Calculated properties

the gas-phase reaction Ag(hfac)(CNMe) → Ag(hfac) + CNMe (CNMe: methyl isocyanide, hfac: hexafluoroacetylacetonato) was studied in a collision-limit estimate on PBE0-D3(BJ) (remark: not checked against measurements), where its log10 of an upper bound on the high-pressure rate constant in s⁻¹ (200 °C) equals 0.6.